First-principles data

Compound, System, Method, Remark, Result
Zr–O bond cleavage by F⁻ in the zirconium silicate cluster model Zr(OH)3-OSi(OH)3 in aqueous solution, "pathway with the entering group first bound to the metal, at 1 M etchant with 3 more explicit waters", PBE0-D3(BJ)/SMD//B3LYP-D4, "this method missed its lab check; the change with temperature is unreliable; the metal has fewer neighbors than in many solids, so may react far more easily than its film; the metal may hold too few waters; ωB97M-V's barriers on metals are below measured ones; forms with a further bridge, which can be much lower, were left out", log10 of the reaction rate per bond in 1/s from the Eyring equation at 80 °C with 1 M etchant 6.5
aqueous cleavage of the Si-F bond of Si(OSiH3)2(OH)-F (a cluster model of fluorinated SiO2) by acid hydrolysis with H3O⁺, "associative pathway, 3 additional explicit waters, etchant concentration 1 mol/L", LC-ωPBE-D3(BJ)/SMD//B3LYP-D4, "this method missed its lab check; the change with temperature is unreliable; probably too high, as the hydronium must stay beside the bond", log10 of the reaction rate per bond in 1/s from the Eyring equation at 80 °C with 1 M etchant -2.3; log10 of the reaction rate per bond in 1/s from the Eyring equation at 160 °C with 1 M etchant -1.2
the aqueous cleavage of the Sn-O bond of Sn(OH)3-OSn(OH)3 (a cluster model of SnO2) by acetic acid, "3 further explicit waters, etchant at 1 mol/L, a path on which the metal first binds the new group", PBE0-D3(BJ)/SMD//B3LYP-D4, "this method missed its lab check; the change with temperature is unreliable; the metal has fewer neighbors than in many solids, so may react far more easily than its film; the metal may hold too few waters; ωB97M-V's barriers on metals are below measured ones; forms with a further bridge, which can be much lower, were left out", log10 of the reaction rate per bond in 1/s from the Eyring equation at 80 °C with 1 M etchant 5.1
Si-Ge bond breaking by HF(aq) in SiGe modeled as a SiH(GeH3)F-GeH3 cluster, "associative pathway, 3 additional explicit waters, etchant concentration 1 mol/L", ωB97M-V/C-PCM//B3LYP-D4, this method missed its lab check; the change with temperature is unreliable; ωB97M-V's barriers for Ge and SiGe are far above those from measured etch rates, log10 of the reaction rate per bond in 1/s from the Eyring equation at 80 °C with 1 M etchant -3.4
acid hydrolysis of the Si–O bond in the SiO2 cluster model Si(OSiH3)2F-OSiH3 by aqueous H3O⁺, "associative pathway, 3 additional explicit waters, etchant concentration 1 mol/L", DLPNO-CCSD(T)/CBS//B3LYP-D4 plus ωB97M-V/SMD solvation, "this method missed its lab check; the change with temperature is unreliable; probably too high, as the hydronium must stay beside the bond", log10 of the reaction rate per bond in 1/s from the Eyring equation at 80 °C with 1 M etchant -5.5; log10 of the reaction rate per bond in 1/s from the Eyring equation at 160 °C with 1 M etchant -3.9
"aqueous cleavage of the Si-Si bond of SiH-Si at a corner of a ten-atom cage cut from silicon and capped with H, as on a (111) face (a cluster model of silicon) by HF", "associative pathway, 3 additional explicit waters, etchant concentration 1 mol/L", PBE0-D3(BJ)/SMD//B3LYP-D4, this method missed its lab check; the change with temperature is unreliable, log10 of the reaction rate per bond in 1/s from the Eyring equation at 80 °C with 1 M etchant -8.2
aqueous oxidation of the Si-C bond of SiF3-CH3 (a cluster model of a low-k organosilicate) by peracetic acid, "3 extra explicit H2O, [etchant] = 1 M, multistep oxidation pathway", PBE0-D3(BJ)/SMD//B3LYP-D4, this method missed its lab check; the change with temperature is unreliable, log10 of the reaction rate per bond in 1/s from the Eyring equation at 80 °C with 1 M etchant -6.9
the aqueous cleavage of the Ge-N bond of Ge(OH)3-NH2 (a cluster model of the oxidised surface of a nitride of Ge) by H2O2 (keeping its O-O bond), "3 further explicit waters, etchant at 1 mol/L, associative path", ωB97M-V/C-PCM//B3LYP-D4, this method missed its lab check; the change with temperature is unreliable, log10 of the reaction rate per bond in 1/s from the Eyring equation at 80 °C with 1 M etchant 3.5
the aqueous oxidation of the Ge-Ge bond of Ge(GeH3)(SiH3)(OH)-GeH3 (a cluster model of SiGe) by peracetic acid, "3 further explicit waters, etchant at 1 mol/L, one-step oxidation", r²SCAN-D4/SMD//B3LYP-D4, "this method missed its lab check; the change with temperature is unreliable; B3LYP-D4 and ωB97M-V disagree, so the saddle may be misplaced; ωB97M-V's barriers for Ge and SiGe are far above those from measured etch rates", log10 of the reaction rate per bond in 1/s from the Eyring equation at 80 °C with 1 M etchant 0.3
aqueous hydrolysis of the Si-N bond of Si(OSiH3)(NH2)2-NHSiH3 (SiON cluster model) assisted by H3PO4, "associative pathway, 3 additional explicit waters, etchant concentration 1 mol/L", ωB97M-V/C-PCM//B3LYP-D4, "this method missed its lab check; the change with temperature is unreliable; probably overstates the barrier, as another protonated group would leave first; ωB97M-V's Si-N barriers are far below those from measured etch rates", log10 of the reaction rate per bond in 1/s from the Eyring equation at 80 °C with 1 M etchant -1.3; log10 of the reaction rate per bond in 1/s from the Eyring equation at 160 °C with 1 M etchant 1.5
splitting of the silicon model compound Si(SiH3)2(OH)-SiH3 at the Si-Si bond by NH3 in water, "reactants plus 3 explicit H2O, etchant conc. 1 M, direct non-adduct route", r²SCAN-D4/SMD//B3LYP-D4, this method missed its lab check; the change with temperature is unreliable, log10 of the reaction rate per bond in 1/s from the Eyring equation at 80 °C with 1 M etchant -7.1
HF2⁻-induced Si–C bond scission in Si(OSiH3)(OH)2–CH3 (low-k OSG cluster model) in aqueous solution, "associative pathway, 3 additional explicit waters, etchant concentration 1 mol/L", ωB97M-V/C-PCM//B3LYP-D4, this method missed its lab check; the change with temperature is unreliable, log10 of the reaction rate per bond in 1/s from the Eyring equation at 80 °C with 1 M etchant -12.7